First-principles data

[r2SCAN+rVV10] Si(111) whose top-layer Si atoms each carry one Cl, etch step Cl(g) → Cl (on the site's own Si), with the surface's Si-Si and Si-Si (the named bond) parted, and Si-Cl formed (the first reaction of Cl• near the Si-Si back bond of (*Si)2SiCl2; once the site has reacted with 1 Cl2), simulation cell with a 1.15 nm² cross-section parallel to the surface (remark: an adsorbed atom starts beneath the surface; includes the strain of a crowded layer; its electronic state is in doubt; without the halogen atom's spin-orbit coupling): zero-point correction to the reaction energy (from the separated reactants to the product) = 0.00 eV